Simulation summary

According to optB88-vdW, F6 In2 Ti1 (C2/m, no. 12) (remark: doubtful: it relaxed to a cell whose proportions differ from the given one's by over 8%) has a wavenumber of the lowest-lying optical phonon at the Brillouin zone centre (negative if imaginary) of -36.69 cm^-1.
At the DFT (PBEsol) level, Mo5 Ru3 (P4/mmm, no. 123) shows a wavenumber of the lowest-lying optical phonon at the Brillouin zone centre (negative if imaginary) of -77.91 cm^-1.
At the DFT (PBEsol) level, Sc4RuAg3 (P4/mmm) shows a wavenumber of the lowest-lying optical phonon at the Brillouin zone centre (negative if imaginary) of 61.61 cm^-1, a ρab (phonon-limited, 300 K) of 20.57 uOhm cm, a c-axis electron-phonon resistivity at 300 K of 15.94 uOhm cm, an electron-phonon coupling constant λ of 0.310 and an electron mean free path (EMFP) at 300 K of 6.346 nm.
At the r2SCAN meta-GGA level, L10 VPt shows a wavenumber of the lowest-lying optical phonon at the Brillouin zone centre (negative if imaginary) of 171.6 cm^-1.
At the r2SCAN meta-GGA level, Cd5 S2 Se3 (R3m, no. 160) ((0001) biaxial strain, ε = -0.5%) shows a wavenumber of the lowest-lying optical phonon at the Brillouin zone centre (negative if imaginary) of 24.59 cm^-1.
At the MACE-MPA-0 (machine-learned potential) level, Au1 Ca1 La1 Pd1 (F-43m, no. 216) shows a wavenumber of the lowest-lying optical phonon at the Brillouin zone centre (negative if imaginary) of 41.06 cm^-1.
At the HSE06+D3 level, Sb2 Se2 Te1 (R-3m, no. 166) ([11-20], [0001] shear strain component = +4.5%) shows a wavenumber of the lowest-lying optical phonon at the Brillouin zone centre (negative if imaginary) of 44.59 cm^-1.
According to HSE06 hybrid DFT, MgCd2Zn2O5 (R3m) (+1% biaxial strain in the (10-10) plane) has a wavenumber of the lowest-lying optical phonon at the Brillouin zone centre (negative if imaginary) of 38.09 cm^-1.
At the SevenNet-l3i5 (machine-learned potential) level, kesterite Cu2ZnGeTe4 (+2% strain applied along the [100] axis) shows a wavenumber of the lowest-lying optical phonon at the Brillouin zone centre (negative if imaginary) of 50.64 cm^-1.
According to r2SCAN meta-GGA, Hf1 I1 La1 N2 (P21/m, no. 11) (pressurized to 2 GPa) has a wavenumber of the lowest-lying optical phonon at the Brillouin zone centre (negative if imaginary) of 53.23 cm^-1.
At the PET-MAD-S 1.6+D3(BJ) (machine-learned potential) level, Ag2 Br6 Ge1 Sn1 (R3, no. 146) shows a wavenumber of the lowest-lying optical phonon at the Brillouin zone centre (negative if imaginary) of 21.23 cm^-1.
At the HSE06 hybrid DFT level, In1 Rh2 Zn1 (Fm-3m, no. 225) (in the unit cell of FeRh2In) shows a wavenumber of the lowest-lying optical phonon at the Brillouin zone centre (negative if imaginary) of 175.1 cm^-1.
At the PBEsol+D3(BJ) level, Mg4 S2 Se1 Te1 (Amm2, no. 38) shows a wavenumber of the lowest-lying optical phonon at the Brillouin zone centre (negative if imaginary) of 38.44 cm^-1.
According to DFT (PBEsol), Cu1 Ga1 Ge2 O6 (R3, no. 146) (in the unit cell of CuGaSn2O6) has a wavenumber of the lowest-lying optical phonon at the Brillouin zone centre (negative if imaginary) of 86.31 cm^-1.
According to PBEsol+D3(BJ), As3 Ga2 In2 P1 (P3m1, no. 156) (pressurized to 6 GPa) has a wavenumber of the lowest-lying optical phonon at the Brillouin zone centre (negative if imaginary) of 23.90 cm^-1.
According to DFT (PBEsol), CsHO (Cmc21) (+3% biaxial strain in the (001) plane) has a wavenumber of the lowest-lying optical phonon at the Brillouin zone centre (negative if imaginary) of 51.66 cm^-1, a direction-averaged optical dielectric constant of 3.070 and a directionally averaged long-wavelength refractive index of 1.752.